wurtzite-phase ZnO(0001) ALD starting surface with 5.6 bridging hydroxyls (OH) per nm², reaction OH* + EtSH → SEt* + H2O (surface group's replacement), A = 1.08 nm² per surface cell / HSE06-D3(BJ)//r²SCAN+rVV10 (remark: not checked against measurements; a higher saddle may lie on the way; the polar slab has an unscreened field; the product isn't quite the equation's; the saddle covers only a later part of the step; the saddle covers only part of the step) / reverse barrier (from the adsorbed products) 0.01 eV
bixbyite In2O3 (space group Ia-3), Mg on In's site next to N on O's site, charge +1, spin 1/2, on the In site with 6 O at a mean 2.19 Å, about C1 symmetry, nucleus: Mg with 5 O at 2.02 to 2.12 Å and 1 N at 2.34 Å, part of the defect, 2.34 Å from the atom with the most spin / DD-PBE0 on HSE06 geometries (remark: the isotropic part lacks core polarization) / isotropic ²⁵Mg hyperfine coupling a 4.72 MHz / axial ²⁵Mg hyperfine coupling b (A∥ = a + 2b) -0.30 MHz
SiH<sub>2</sub>I<sub>2</sub>* → SiH<sub>2</sub>I* + I* on the Si-terminated CoSi<sub>2</sub>(111) surface with 0.7 iPr-DAD/nm² preadsorbed, 1.49 nm² cell, iPr-dad: 1,4-diisopropyl-1,4-diazabutadiene / harmonic transition-state theory on rev-vdW-DF2 (remark: this method missed its lab check on clean surfaces' barriers; DFT didn't follow the whole path) / log10 of the forward rate constant in s⁻¹ (200 °C) 6.4 / log10 of the forward rate constant in s⁻¹ (300 °C) 7.4 / log10 of the forward rate constant in s⁻¹ (400 °C) 8.2 / log10 of the backward rate constant in s⁻¹ (300 °C, per site at unit coverages) -5.4 / log10 of the reaction probability per collision from the gas (300 °C, if the layer doesn't block it) -3.9
product complex of the gas-phase ligand exchange Ti(CH3)Cl3 + Al(N(CH3)2)3 → Ti(N(CH3)2)Cl3 + Al(N(CH3)2)2(CH3), spin-zero state / ωB97X-D3(BJ) / entropy at 298 K and 1 bar relative to the separated reactants -188.6 J/(mol K) / Ti-N distance (additional bond between the two reactants) 2.06 Å / Ti-N Mayer bond order (additional bond between the two reactants) 0.68 / Cl-Al distance (additional bond between the two reactants) 2.23 Å / Cl-Al Mayer bond order (additional bond between the two reactants) 0.70 / total Hirshfeld charge on the first reactant's atoms -0.29 e
α-As<sub>2</sub>Te<sub>3</sub> (space group C2/m, No. 12), Ag<sub>As</sub> defect, Wyckoff position 4i, 6-fold coordinated by Te, average bond length 2.87 Å / r²SCAN+rVV10 with HSE06 band edges (remark: this method missed its lab check on levels) / zero phonon line (hole capture at charge -2) 0.42 eV
In-Ga-Zn oxide (amorphous, 5:1:3 metal atomic ratio), O atom (neighbours Ga at 1.85 Å (which has 4 O), In at 2.15 Å (6 O), In at 2.20 Å (5 O)), defect-free, melt-quenched sample 5, broadened by 1 eV, energy scale aligned to the experimental peak of ZnO / r²SCAN with half a core hole (remark: such values missed their lab check; a learned potential made the glass) / onset of the O K-edge absorption (where the cross-section reaches 0.25 Mb) 531.43 eV / centroid of the O K-edge absorption (over 528 to 548 eV) 538.41 eV / peak energy of the O K-edge absorption (1st of 2 peaks) 533.6 eV / peak energy of the O K-edge absorption (2nd of 2 peaks) 536.9 eV
2H-MoS<sub>2</sub> (space group P6<sub>3</sub>/mmc, No. 194), La<sub>Mo</sub> defect / DD-RSH-CAM (remark: not converged with the cell's size; less sure for a partly filled d or f shell; a charge may not be stable; this method missed its lab check) / transition level below conduction band (-2/-3) 0.00 eV
rutile O<sub>2</sub>Ti (space group P4<sub>2</sub>/mnm, No. 136), Ru<sub>Ti</sub> defect, charge +3, spin 1/2, about Cs symmetry, nucleus: O with 1 Ru at 1.74 Å and 2 Ti at 2.19 to 2.20 Å, 1.74 Å from the atom with the most spin / r²SCAN on HSE06 geometries (remark: in a test radical the isotropic part was over 25% off the all-electron value) / isotropic ¹⁷O hyperfine coupling a -0.50 MHz / axial ¹⁷O hyperfine coupling b (A∥ = a + 2b) 0.49 MHz